First-principles data

## Si dangling bond (backed by two O and one Si) with B in place of the Si near the interface of SiO2 on Si(111), 1.4 angstroms inside the SiO₂ (amorphous) from interface 1
HSE06 results
remark: one site in one model; not checked against measurements
passivation reaction energy (negative if exothermic) exchanging atoms with α-rhombohedral B and Si (Fermi level at mid-gap of Si): -0.63 eV

## B_Si at a Si dangling-bond site backed by three Si atoms near the Si(001)/Al₂O₃ interface, distance from interface 1 0.9 Å, within Si, upper (001) face adjoining Al₂O₃
r²SCAN results
remark: one site in one model; not checked against measurements
passivation reaction energy (negative if exothermic) exchanging atoms with α-rhombohedral B and Si (Fermi level at mid-gap of Si): 0.31 eV